First-principles data

PBEsol on HSE06 geometries predicts that As in an interstitial position in diamond cubic Si (space group Fd-3m, cubic) (charge 0, spin 1/2, about Cs symmetry, nucleus: Si with 4 Si at 2.31 to 2.38 Å, 2.83 Å from the atom with the most spin, mean of 2 alike) has a Voronoi atomic spin population ρ of 0.031 electrons.